Ti3ZnB4 (Pmmm) by r²SCAN => smallest cell that fits diamond(001) within 2% 133 Å², strain at the best simple match to diamond(001) 13.7 %
SiGe (110) deposited on PtP2 (100) by r2SCAN+rVV10 => work of separation 2.51 J/m², shortest distance across 2.31 Å, interface dipole -0.449 eV
CuAlTe2 (001) deposited on BaSnO3 (100), coincidence cell 2 by r2SCAN+rVV10 => work of separation 0.376 J/m², shortest distance across 2.56 Å, interface dipole 1.82 eV
F-43m InP(100) on P63/mmc MoTe2(0001) by r2SCAN+rVV10 => work of separation 0.331 J/m², shortest distance across 3.16 Å, interface dipole 0.360 eV
In0.1875Al0.125Ga0.6875As/In0.125Al0.5Ga0.375As0.8125Sb0.1875 heterojunction, pseudomorphic on GaAs(001) by HSE06+SOC => electron barrier from the first layer into the second 0.329 eV, hole barrier from the first layer into the second -0.0659 eV, calculated first layer's gap 1.23 eV, calculated second layer's gap 1.49 eV
Mg2Sn (111) deposited on Xe (111) by r2SCAN+rVV10 => work of separation 0.139 J/m², shortest distance across 3.65 Å, interface dipole 0.223 eV
monolayer PtSe2 contacted by Nb2CS2 by r2SCAN+rVV10 with HSE06 band edges (remark: this method failed a lab check: a barrier's change between two contacts, against spectra) => electron barrier 1.34 eV, hole barrier 0.406 eV
HfIr3 (110)/AlF3 (10-14) by r2SCAN+rVV10 with HSE06 band edges (remark: this method failed a lab check: a barrier's change between two metals on one substrate) => electron barrier 2.99 eV, hole barrier 7.75 eV
Fm-3m Al(110) on C2/c LuNbO4(010) by r2SCAN+rVV10 with HSE06 band edges (remark: this method failed a lab check: a barrier's change between two metals on one substrate) => electron barrier 0.556 eV, hole barrier 4.65 eV
P4/nmm WO3(001) on Fd-3m Ca2Ta2O7(100) by r2SCAN+rVV10 with HSE06 band edges => valence offset (film less substrate) -1.32 eV, conduction offset (film less substrate) -3.36 eV
YB6 (111) deposited on AgAlS2 (103) by r2SCAN+rVV10 (remark: this method failed a lab check: work of separation) => work of separation 1.07 J/m²
β-AlGaO3/β-Ga2O3 heterojunction, pseudomorphic on β-AlGaO3(−201) by a dielectric-dependent hybrid+SOC (remark: this method failed a lab check: barrier for holes) => hole barrier from the first layer into the second -0.221 eV
BaMg2P2 (0001)/Ba4Sb2O (001) heterojunction by r2SCAN+rVV10 with HSE06 band edges => valence offset (film less substrate) -0.771 eV, conduction offset (film less substrate) 0.0297 eV
anatase-structured TiO2 (101)–Ag (111) interface by r2SCAN+rVV10 (remark: this method failed a lab check: a work of adhesion's change between two substrates) => work of separation 0.660 J/m², work of adhesion (at most twice the metal's surface energy) 0.657 J/m², contact angle 118 degrees
WSeS/MoSeS bilayer by r2SCAN+rVV10 => binding energy 17.6 meV/Å², spacing 3.37 Å, interface dipole -0.0349 eV
AlRh/amorphous SiO2 gate stack by r2SCAN with HSE06 band edges (remark: a learned potential made the glass; doubtful) => hole barrier 5.04 eV
AlGaAs2 (001)/Cu interface by r²SCAN => interface energy 1.29 J/m²
MgNb2O6 (010) deposited on rhombohedral Al2O3 (01-12) by r2SCAN+rVV10 => work of separation 2.38 J/m², shortest distance across 1.86 Å, interface dipole -0.245 eV
Rb2Se3 (010) deposited on GaAs (100) by r2SCAN+rVV10 => work of separation 0.517 J/m², shortest distance across 2.53 Å, interface dipole -2.54 eV
SrGeO3 (100) deposited on MoO3 (100), coincidence cell 2 by r2SCAN+rVV10 => work of separation 0.254 J/m², shortest distance across 2.59 Å, interface dipole -0.778 eV
RbCaF3 (100) deposited on hexagonal MoTe2 (0001) by r2SCAN+rVV10 => work of separation 0.275 J/m², shortest distance across 3.34 Å, interface dipole -0.226 eV
SrN2O6 (100)/Cu2ZnSnS4 (001) heterojunction by r2SCAN+rVV10 with HSE06 band edges => valence offset (film less substrate) -4.28 eV, conduction offset (film less substrate) 0.172 eV
CdIr/amorphous SiO2 gate stack by r²SCAN (remark: a learned potential made the glass) => effective work function 3.72 eV, work function of the parted electrode 3.89 eV, unrelaxed work of separation 0.237 J/m²
Pt (111) deposited on VRh3 (111) by r2SCAN+rVV10 => work of separation 4.80 J/m², shortest distance across 2.69 Å, contact potential 0.648 eV
AgCuS (110) deposited on NaYS2 (10-14), coincidence cell 3 by r2SCAN+rVV10 => work of separation 0.898 J/m², shortest distance across 2.27 Å, interface dipole 0.969 eV
PrOI (001) deposited on GaAs (100) by r2SCAN+rVV10 => work of separation 0.315 J/m², shortest distance across 3.47 Å, interface dipole -0.448 eV
Immm RbO(011) on F-43m ZnTe(110) by r2SCAN+rVV10 with HSE06 band edges => valence offset (film less substrate) 1.22 eV, conduction offset (film less substrate) 2.68 eV
Sb2Se3 (100) deposited on PbS (100) by r2SCAN+rVV10 => work of separation 0.293 J/m², shortest distance across 3.25 Å, interface dipole 0.0296 eV
Te (10-10) deposited on BaSnO3 (100) by r2SCAN+rVV10 => work of separation 0.505 J/m², shortest distance across 2.17 Å, interface dipole -0.0788 eV
R-3m RbLaO2(0001) on Fm-3m BaF2(111) by r2SCAN+rVV10 => work of separation 0.157 J/m², shortest distance across 2.99 Å, interface dipole 0.000912 eV
SnO (001)/SnSb2Te4 (0001) heterojunction by r2SCAN+rVV10 with HSE06 band edges => valence offset (film less substrate) 0.111 eV, conduction offset (film less substrate) 0.135 eV
Mg2ZnAs2 (P3m1) by an optimally tuned hybrid with spin-orbit coupling => calculated band gap 1.16 eV